{"compound": "potassium triselenide (K₂Se₃)", "space_group": "Cmc2₁", "method": "r²SCAN+D3(BJ)", "max. Γ phonon freq. (computed cell) [cm-1]": 251.5}
{"compound": "GaSc₃B₂N₆", "space_group": "Cm", "method": "PET-OMAD-S (machine-learned potential)", "max. Γ phonon freq. (computed cell) [cm-1]": 1254}
{"compound": "GaYO3", "space_group": "R-3c", "method": "PBE", "max. Γ phonon freq. (computed cell) [cm-1]": 669.1}
{"compound": "WSeS", "space_group": "Cm", "method": "PBE+D3(BJ)", "max. Γ phonon freq. (computed cell) [cm-1]": 411.5, "enthalpy of mixing ΔH_mix from the R3m end members WS₂ and WSe₂ [meV atom⁻¹]": -1.494}